DFT results

PSb2Te4 in #166; rev-vdW-DF2; density of states within about 0.2 eV of the Fermi energy: 0.558 states/eV per atom
KAlSeTe in I212121; DSH; calculated E_gap: 3.97 eV
phenanthrene (C14H10), under 3 GPa; non-SCC DFTB+LJ (tight binding); calculated smallest valence-to-conduction band gap at the same k-point: 3.274 eV
C4H9Cl2F3O3PTeSb in P21/c; r2SCAN+D3(BJ)-ATM; hole eff. mass (directional harmonic avg.): 3.680 mₑ
In4AlAs5 in Cm; r2SCAN; mean atomic volume: 27.2 Å3/atom
TaRh in P4/nmm; PBEsol; density of states within about 0.2 eV of the Fermi energy: 0.870 states/eV per atom; Fermi-surface average of v_F: 3.867 10⁵ m/s
In2Ga2S3Se in R3m; PBEsol+D3(BJ) (remark: doubtful: it includes the strain energy of another functional's geometry); heat of formation: -0.65 eV/atom
Hf3ZrIn2C2 in P-6m2; PET-OMat-S (machine-learned potential); polycrystalline shear wave velocity: 2.818 km/s; elastic-constant Debye temperature T_D: 354.8 K